First-principles data

## Pd$_{5}$InAs (P4/mmm, No. 123), r2SCAN-optimized geometry
HSE06 results
G/A (ballistic) across (001): 0.250 ×10¹⁵ S/m²
G/A (ballistic) across (100): 0.197 ×10¹⁵ S/m²
G/A (ballistic) across (110): 0.208 ×10¹⁵ S/m²
G/A (ballistic) across (101): 0.212 ×10¹⁵ S/m²
G/A (ballistic) across (111): 0.208 ×10¹⁵ S/m²

## the aqueous cleavage of the B-N bond of B(OH)2-NHSiH3 (a cluster model of SiBN) by HF, 3 further explicit waters, etchant at 1 mol/L, an alternative to the lowest path found, associative path
r²SCAN-D4/SMD//B3LYP-D4 results
remark: this method missed its lab check
Gibbs free energy barrier at 25 °C (largest rise from the reactants or any preceding minimum): 69.1 kJ/mol

## gas-phase dissociative ionization e⁻ + Rh(MeCp)(C4H6) → Rh(MeCp)⁺ + 1,3-C4H6 + 2 e⁻, ligand: butadiene
ωB97M-V//ωB97X-D3(BJ) results
remark: not checked against measurements
thermodynamic energy threshold E$_{thr}$ at 0 K: 9.44 eV

## one Nb atom on a free-standing 1H-MoSe$_{2}$ monolayer with an Se tetravacancy, two adjacent sites vacant in both the top and bottom faces
rev-vdW-DF2 on r²SCAN+rVV10 geometries results
remark: not checked against measurements; leaving the opening costs more
E$_{b}$ for penetration through the sheet, from the most stable site: 0.73 eV

## cation–anion co-doped tetragonal HfO$_{2}$ (P42/nmc) with Al on 3.12% of cation sites and F on 1.56% of anion sites, relaxed lattice parameters and positions (zero stress), one Hf$_{31}$AlO$_{63}$F SQS, no configurational averaging
r²SCAN+rVV10 results
remark: this method missed its lab check; the tetragonal cell is distorted, and is tetragonal only on average; functionals disagree widely; the atoms moved further after the cell was relaxed, which leaves some stress
mean strain-clamped static permittivity, electronic plus ionic: 28.2
minimum principal static dielectric constant (clamped, constant strain): 17.7
intermediate principal value of the clamped static dielectric tensor: 33.1
greatest principal value of the static relative permittivity tensor at zero strain change: 33.9

## substitutional As at the Ni site 1.7 Å below the Ni/Si-terminated NiSi(111) surface, cell edges b₀ < a₀ < c₀
rev-vdW-DF2 results
remark: this method missed its lab check on pure metals; metastable, as the impurity lies over 1 eV lower away from the site
substitution energy of As for Ni (As referenced to gas-phase AsH$_{3}$ minus 3/2 H$_{2}$, Ni to ferromagnetic bulk Ni): 1.70 eV

## gas-phase reaction CH3NCHC(CH2)OH → CH2NCHC(CH2)OH + H
r²SCAN+rVV10//PBE0-D3(BJ) results
remark: not checked against measurements
ΔH_298K of reaction: 323.5 kJ/mol

## alpha-Al2O3 (R-3c), interstitial Au, net spin 0 μB at charge +5 and 1 μB at charge +4
r²SCAN results
remark: the same atoms are lower as another defect; one charge is never the lowest (negative U); an unsure charge correction; one charge would lose its carrier to a band; such values missed their lab check
effective harmonic phonon energy of the q = +5 potential energy curve in the +5/+4 configuration coordinate diagram: 60 meV
Franck–Condon energy E$_{FC}$ in final charge state +4, from the ground-state geometry of initial charge state +5: 1.37 eV
Huang–Rhys factor for lattice relaxation after the charge-state change +5 → +4, evaluated in charge state +4: 21
effective harmonic phonon energy of the q = +4 potential energy curve in the +5/+4 configuration coordinate diagram: 58 meV

## benzotriazole adsorbed on amorphous Si2N2O with 1.7 NH2, 3.4 OH and 3.4 NH per nm², coverage 0.85 per nm², intact
r²SCAN+rVV10 results
remark: one small patch, and a learned potential made the glass; the surface is metastable, as it has a lower form
total Bader charge summed over the adsorbate atoms, net of nuclear charge: 0.02 e
adsorbate-induced shift of the vacuum level: -0.10 eV

## (0001) face of bare cobalt, ordered monolayer of the alcohol C4H10O (R-OH → RO* + ½ H2, R = butyl), 5.44 molecules per square nanometre, with 2 in the computational cell
r²SCAN+rVV10 on rev-vdW-DF2 geometries results
remark: this kind of calculation missed its lab check; such changes were mostly too negative
work-function modification Δϕ due to the coating: -2.08 eV

## CH$_{2}$CHCCH adsorbate on Rh(211)
r²SCAN+rVV10//rev-vdW-DF2 results
remark: the same calculation in rev-vdW-DF2 missed its lab check on binding energies; the slab's lower magnetic state isn't used
Gibbs adsorption energy within the harmonic approximation at 200 °C and 10 Pa: -2.95 eV
Gibbs adsorption energy within the harmonic approximation at 300 °C and 10 Pa: -2.64 eV
Gibbs adsorption energy within the harmonic approximation at 400 °C and 10 Pa: -2.33 eV

## a-In–Ga–Zn–O with cation ratio In:Ga:Zn = 1:3:6, O atom (bonded to 1 Ga and 3 Zn; to 4 Zn without the defect; 2.93 Å from the defect) at an O vacancy (charge 0; the missing O was bonded to 2 Ga and 1 Zn; nearest metals Ga at 1.3 Å, Ga at 1.3 Å, Zn at 3.0 Å, Zn at 3.0 Å and Zn at 3.5 Å)
HSE06 on r²SCAN geometries results
remark: such values missed their lab check; a learned potential made the glass; includes a lasting rearrangement of the glass
¹⁷O NMR quadrupolar coupling parameter C_Q: -3.15 MHz

## wurtzite AlN co-doped with Be (16.7% of cation sites) and Hf (16.7% of cation sites), relaxed lattice parameters and positions (zero stress), one Al$_{32}$Be$_{8}$Hf$_{8}$N$_{48}$ SQS, no configurational averaging
LDA results
stiffened longitudinal acoustic velocity along c: 7.83 km s⁻¹

## H-covered AlN(0001), reaction GaCH3(g) + H* → GaH(CH3)* (insertion in a surface bond) at a surface Al atom, H on three top atoms in four, 1.00 nm² cell
HSE06-D3(BJ)//r²SCAN+rVV10 results
remark: not checked against measurements; other bonds change too; the saddle may be that of another motion
energy barrier of the reverse step: 1.44 eV

## InMe3 adsorbed on W(110), with half a layer of O in threefold hollows (2×1), coverage 0.88 per nm², reacted: split into InCH3 (on W) and 2 × CH3 (on W), 2 In-C bonds opened
r²SCAN+rVV10 results
remark: not checked against measurements; other products may be lower
adsorption energy of the reacted state relative to the gas-phase molecule (negative if exothermic): -2.44 eV

## gaseous V(SH)3⁻, quartet, anion of: tris(sulfanyl)vanadium
ωB97X-D3(BJ) results
Hirshfeld partial charge on vanadium: 0.10 e
Hirshfeld charge per sulfanyl ligand: -0.37 e
Hirshfeld spin population ρ$_{spin}$(V): 2.83
Hirshfeld spin population on each sulfanyl ligand: 0.06